Calculated properties

crystal & symmetry & system & theory & remark & result \\
\hline
Ta_6 on single-layer MoSe$_{2}$ & - & lowest form found, unreacted with the surface & rev-vdW-DF2 & the same calculation in r2SCAN+rVV10 missed its lab check; rests on an intact structure that is metastable against reacting with the surface & binding energy per atom relative to isolated adatoms (positive = bound) 3.34 eV; formation energy per atom with respect to bulk metal 2.58 eV; E$_{bind}$ per atom, free-atom reference (positive = stable) 5.68 eV; energy to split into supported clusters of 4 and 2 atoms 6.37 eV; energy to split into supported clusters of 3 and 3 atoms 5.74 eV \\
interstitial H near the interface of SiO2 on GaN(1-100) & - & 0.1 Å into the amorphous SiO2 from interface 1, bonded to 1 N at charge +1, bonded to 1 N at charge -1 & HSE06 & one site in one model; the H stays a proton, with its electrons on the stack's own atoms; its depth differs with its charge; this method missed its lab check; includes rebonding & trap energy E$_{T}$ − E$_{v}$ in GaN band-edge reference, vertical transition 0 → +1 1.59 eV; relaxation energy after the vertical transition from charge 0 to +1 1.31 eV; ΔQ (+1/0) 13.3 amu^½ Å \\
H$_{12}$Si$_{108}$ model of a-Si:H with 10% H & - & reaction Si-H + H2S → Si-SH + H2 of one molecule with one Si-H bond, at one 1.49 Å bond picked for a low transition state, with the attacked Si bonded to 1 H and 3 Si, and the leaving H to 1 Si & r2SCAN+rVV10 & a learned potential made the glass & computed gamma-point energy gap of the simulation cell before exposure to the molecule 1.25 eV; computed supercell band gap at Γ with the unreacted molecule nearby 1.26 eV; computed Γ-point band gap of the cell at the transition state 0.82 eV; computed HOMO–LUMO gap of the product cell at Γ 1.22 eV \\
the reaction HCHO* → HCO* + H* on Al/Cu-terminated η2-CuAl(001) (axes b < c < a) & - & - & r2SCAN+rVV10//rev-vdW-DF2 & the same calculation in rev-vdW-DF2 missed its lab check & forward activation barrier from the adsorbed reactant 0.88 eV; TS energy vs. gas-phase reactant -1.35 eV \\
beta-silicon nitride & - & V$_{\mathrm{N}}$–Ti$_{\mathrm{Si}}$ complex, on the N site with 3 Si neighbours at a mean 1.73 Å, net spin 0 μB at charge +3 and 1 μB at charge +2, in a metastable form at charge +2 & HSE06 & it has rearranged away from the named sites; one charge is never the lowest (negative U) & ΔQ (+3/+2) 1.30 amu^½ Å; peak atomic displacement for the +3/+2 charge-state pair 0.13 Å \\
fluorinated monoclinic HfO$_{2}$(001), with 7.6 bridging F per nm², after adsorbing 5.7 HF per nm² & - & removal of one surface atom as H2O(g), 1.05 nm² cell & HSE06//r2SCAN+rVV10 & not checked against measurements; a rebuilt layer, which a real surface needn't reach; an upper bound; the starting surface has a lower form & lowest removal energy found among the sites, with any ligands supplied by the surface 0.74 eV \\
scandium trialuminide & Pm-3m, cubic & L12 structure, in shear on (001) along [110], other stresses relaxed & r2SCAN & past the first instability in r2SCAN & τ$_{true}$ at shear strain γ = 24.5% 12.6 GPa; τ$_{true}$ at shear strain γ = 28% 12.9 GPa; τ$_{true}$ at shear strain γ = 31.5% 12.6 GPa; τ$_{true}$ at shear strain γ = 35% 11.7 GPa \\
4H-SiC & P63mc & Al on Si's site next to interstitial C, 4H polytype, charge +1, on the Si site with 4 C at 1.89 to 1.90 Å and the C site with 4 Si at 1.89 Å, atom: Al with 5 C at 1.93 to 2.46 Å, part of the defect & PBEsol ΔSCF on r2SCAN geometries & such values missed their lab check, which had only other elements & ΔE$_{B}$(Al 2p) relative to Al_Si (q = -1) 1.38 eV \\
lattice diffusion of H in fcc Ir & - & - & r2SCAN & this method missed its lab check & energy penalty for substitutional occupancy by H relative to its most stable state there 0.68 eV; E(H_i) − E(most stable H state there) 0.00 eV \\
SiH$_{2}$I$_{2}$* → SiHI$_{2}$* + H* on Br-precovered, Si-terminated Mo$_{3}$Si(110) (7.4 Br/nm²) & - & 1.35 nm² cell & harmonic transition-state theory on r2SCAN+rVV10//rev-vdW-DF2 & the same calculation in rev-vdW-DF2 missed its lab check on clean surfaces' barriers; the layer rearranges into a higher form than its reference, and a lower one may exist; only an estimate, as no saddle converged & log10(k$_{1}$/s⁻¹), forward step, T = 200 °C 3.3; log10(k$_{1}$/s⁻¹), forward step, T = 300 °C 4.9; log10(k$_{1}$/s⁻¹), forward step, T = 400 °C 6.0 \\
H-precovered GaN(0001), reaction site excepted & - & reaction Zn(C2H5)2(g) + NH2* → NH(ZnC2H5)* + C2H6(g) (exchange with a surface group; the two bonds swap partners) at a surface Ga atom, H on three top atoms in four, a neighbouring Ga bears H, 1.05 nm² cell & r2SCAN+rVV10 & the saddle covers only a later part of the step; the surface rearranged as it relaxed & TS distance between the Zn and N atoms that become bonded 1.88 Å; TS distance between the C and H atoms that become bonded 1.31 Å; TS bond length of the Zn–C bond that is cleaved 3.64 Å; TS bond length of the N–H bond that is cleaved 1.52 Å; lower-bound estimate of the transition structure's imaginary frequency 1071 cm^-1 \\
cubic yttrium oxide & - & V$_{\mathrm{O}}$–Ge$_{\mathrm{Y}}$ complex, charge +3, on the Y site with 6 O at 2.25 to 2.33 Å, atom: O with 1 Ge at 1.81 Å and 3 Y at 2.37 to 2.72 Å, 1.8 Å from the defect & HSE06 ΔSCF on r2SCAN geometries & such values missed their lab check & ΔE$_{B}$(O 1s) relative to the perfect crystal 1.95 eV \\
amorphous SiO2 with 4.1 OH per nm² & - & loss peak (mostly the symmetric C-H stretch of CH3 bonded to O) in the infrared difference spectrum (after less before, reacting groups only, field normal to the surface, 20 cm-1 line width) of the step O-H* + O-Hf(OMe)3* → (O)2Hf(OMe)2* + MeOH (earlier: Hf(OMe)4 monomer binds at O-H and loses OMe as MeOH), 1.5 nm² cell & r2SCAN+rVV10 & such values missed their lab check in r2SCAN+rVV10; one small patch, and a learned potential made the glass; the product may have lower forms & harmonic wavenumber 2980 cm^-1 \\
amorphous In-Ga-O with In:Ga = 2:1 & - & O atom (bonded to 2 In and 1 Ga at 1.87 to 2.14 Å) (the lower in coupling of 2 such), defect-free, quenched sample 8 & LAK on r2SCAN geometries & such values missed their lab check; a learned potential made the glass & electric quadrupole coupling constant C_Q of the O-17 nucleus 3.19 MHz \\
bare Ta(110) & - & ordered monolayer of the thiol C18H38S (R-SH → RS* + ½ H2, R = octadecyl), 4.35 molecules per nm², 1 per cell & optB88-vdW on rev-vdW-DF2 geometries & not checked against measurements; noisy by about 0.05 eV & work function of the unfunctionalized surface 4.99 eV \\
Sb2Te3 & R-3m & tetradymite structure, in shear on (0001) along [1-100], other stresses relaxed & rev-vdW-DF2 & not checked against measurements & engineering shear strain at peak shear stress 5.2 % \\
a 5-atom Mg cluster on Ru(0001), with a quarter layer of O in hcp hollows (2×2) & - & lowest heaped or upright form & r2SCAN+rVV10 & the slab's magnetism may be an artefact & minimum Mg–Mg distance within the cluster 2.91 Å; shortest interatomic distance to O in the surface 2.01 Å; cluster net spin magnetic moment from Hirshfeld analysis 0.2 μB; adhesion energy from a single-point free-cluster reference at the supported geometry (positive if bound) 7.44 eV \\
gaseous Ru(PMe3) & - & name: (trimethylphosphine)ruthenium & binary-encounter-Bethe (BEB) theory on G0W0 levels//ωB97X-D3(BJ) & not checked against measurements & total electron impact ionisation cross-section at 8 eV 1.38 Å²; total electron impact ionisation cross-section at 10 eV 3.09 Å²; total electron impact ionisation cross-section at 12 eV 4.88 Å²; total electron impact ionisation cross-section at 15 eV 7.82 Å²; total electron impact ionisation cross-section at 20 eV 12.9 Å²; total electron impact ionisation cross-section at 30 eV 19.2 Å² \\
amorphous In-Ga-Zn oxide (In:Ga:Zn = 2:1:2) & - & Ga atom (bonded to 4 O at 1.80 to 1.89 Å) (the 3rd highest in coupling of 3 such), defect-free, quenched sample 6 & r2SCAN with semicore states & such values missed their lab check; a learned potential made the glass & ⁷¹Ga NMR quadrupolar coupling parameter C_Q 11.6 MHz \\
zero-bias junction of w-Al$_{0.67}$Sc$_{0.33}$N(0001) with Ti-terminated TiN(111) on both sides & - & 8 cation planes thick, ordered alloy with zigzag chains of the rarer cation, rock-salt TiN strained to fit the film, abrupt single-domain model, with Al in place of all the outermost cations at its top interface & PBEsol with a finer k-mesh on r2SCAN+rVV10 geometries & not checked against measurements; the electrode is strained by up to 5.6% & energy per unit area for upward polarization relative to downward 0.13 J/m^2 \\
LaF$_{3}$ (0001) & - & reaction La(NH2)3* → La vacancy + La(NH2)3(g) at a top La atom (originally bonded to 9 F), 1.33 nm² cell & rev-vdW-DF2//r2SCAN+rVV10 & not checked against measurements; a state may be metastable & desorption energy (E$_{des}$) of the etch product 5.13 eV \\
amorphous In-Zn-O with In:Zn = 1:3 & - & O atom (bonded to 2 In and 2 Zn at 2.01 to 2.16 Å), defect-free, quenched sample 7 & LAK on r2SCAN geometries & such values missed their lab check; a learned potential made the glass & electric quadrupole coupling constant C_Q of the O-17 nucleus -3.35 MHz \\
bare (0001)-oriented cobalt surface & - & O atom (bonded to H and O, and to Co of the surface) of intact adsorbed H2O2, coverage 1.19 per nm² & r2SCAN ΔSCF on r2SCAN+rVV10 geometries & at best metastable, as a reacted form is lower & O 1s BE (vs. E$_{F}$, one-point calibration to experiment) 532.70 eV \\
glassy Ga$_{2}$O$_{3}$ & - & Ga atom (neighbours O at 1.87, 1.93, 1.97 and 1.99 Å; H at 1.63 Å; nearest metal Ga at 3.02 Å; 1.63 Å from the defect) at interstitial H (charge -1; as H on metal; nearest metals Ga at 1.6 Å, Ga at 1.8 Å, Ga at 2.8 Å, Ga at 2.9 Å and Ga at 3.0 Å) & LAK on r2SCAN geometries & such values missed their lab check; a learned potential made the glass; usually not the lowest form at this charge & ⁷¹Ga NMR quadrupolar coupling parameter C_Q 29.1 MHz; quadrupolar asymmetry parameter η$_{Q}$ 0.72 \\